Calculated properties

YGa/6H-SiC (0001) metal-semiconductor junction | r2SCAN | interface energy 1.55 J/m²
Tb/AlGaAs2 (110) metal-semiconductor junction | r2SCAN | interface energy -3.03 J/m²
PdCu3/ZnO (0001) metal-semiconductor junction | r2SCAN | interface energy 1.28 J/m²
Ta2Si/GaN (0001) metal-semiconductor junction | r2SCAN | interface energy 1.60 J/m²
CaAg/6H-SiC (000-1) metal-semiconductor junction | r2SCAN | interface energy 1.46 J/m²
TiSi on N-terminated diamond(001) | r2SCAN | interface energy 1.83 J/m²
RhPb2/Cd2SeTe (001) metal-semiconductor junction | r2SCAN | interface energy 0.31 J/m²
YSb/ZnTe (110) metal-semiconductor junction | r2SCAN | interface energy -0.60 J/m²
TiZn3 on Si(001) | r2SCAN | interface energy 0.21 J/m²
NbB on BAs(001) | r2SCAN | interface energy 1.35 J/m²
WSi2 on Si(001), with segregated Er | r2SCAN | interface energy 1.42 J/m²
HfOs on ZnO(0001) | r2SCAN | interface energy -1.38 J/m²
ZrW2/AlGaN2 (0001) metal-semiconductor junction | r2SCAN | interface energy -0.47 J/m²
Re/3C-SiC (110) metal-semiconductor junction | r2SCAN | interface energy 2.65 J/m²
CrP2/Ge (001) metal-semiconductor junction | r2SCAN | interface energy 1.16 J/m²
CuS2 on 4H-SiC(000-1) | r2SCAN | interface energy 0.86 J/m²